Simulation summary

- RuSi [Pm-3m], Cu_Si center: RPBE (remark: not checked against measurements) formation energy relative to that of Cu's most stable site (extreme Ru-rich limit, where a native defect costs no energy) 0.00 eV, formation energy relative to that of Cu's most stable site (extreme Si-rich limit, where a native defect costs no energy) 1.01 eV, formation energy relative to that of Cu's most stable site (chemical potentials midway between their two extremes) 0.00 eV
- TaSi2 [P6_222], Cu_Ta center: RPBE (remark: not checked against measurements) formation energy relative to that of Cu's most stable site (extreme Ta-rich limit, where a native defect costs no energy) 4.15 eV, formation energy relative to that of Cu's most stable site (extreme Si-rich limit, where a native defect costs no energy) 0.00 eV, formation energy relative to that of Cu's most stable site (chemical potentials midway between their two extremes) 1.33 eV
- Ru2Al3 [I4/mmm], Cu_Al center, 2a sublattice of Al: r2SCAN (remark: not checked against measurements) formation energy relative to that of Cu's most stable site (extreme Ru-rich limit, where a native defect costs no energy) 0.42 eV, formation energy relative to that of Cu's most stable site (extreme Al-rich limit, where a native defect costs no energy) 2.54 eV, formation energy relative to that of Cu's most stable site (chemical potentials midway between their two extremes) 0.76 eV
- Ni2Al3 [P-3m1], Cu_Al center, 2d Wyckoff site of Al: r2SCAN (remark: not checked against measurements) formation energy relative to that of Cu's most stable site (extreme Ni-rich limit, where a native defect costs no energy) 0.75 eV, formation energy relative to that of Cu's most stable site (extreme Al-rich limit, where a native defect costs no energy) 2.26 eV, formation energy relative to that of Cu's most stable site (chemical potentials midway between their two extremes) 1.44 eV